DFT results

Formula	System	Theory	Remark	Result
reaction Ru(chd)(CO)2* → Ru(chd)(CO)* + CO* on Al-terminated RuAl(100)	chd: 1,3-cyclohexadiene	rev-vdW-DF2	this method missed its lab check	energy barrier for the surface reaction from the adsorbed initial state 1.56 eV
CH3CN* dissociation to CH2CN* + H* on the TiN(100) surface exposing both N and Ti	-	r2SCAN+rVV10//rev-vdW-DF2	the same calculation in rev-vdW-DF2 missed its lab check	energy barrier for the surface reaction from the adsorbed initial state 1.00 eV; apparent activation barrier, referenced to the gas-phase reactant 0.25 eV